[DFT-HSE06] CaAl2O3(TeO3) (space group R3): computed band gap = 4.4 eV
[DFT-PBE] CsCrCl4 (space group C2/c): computed band gap = 1.8 eV
[DFT-HSE06] Li2GeC3Br4 (space group P3m1): computed band gap = 0.0 eV
[DFT-HSE06] Pb2MgTeO6 (space group R3): computed band gap = 4.0 eV
[DD-r2SCANH with spin-orbit coupling] Rb2Pb2O3 (space group P42/nnm): computed band gap = 2.8 eV
[DFT-HSE06] Cs2AgBi (space group Cmcm): computed band gap = 0.0 eV
[HSE06+D3] CaMn2P2 (space group P-3m1): computed band gap = 0.9 eV
[r2SCAN+rVV10] HgAu2SiTe4 (space group I-4): computed band gap = 0.0 eV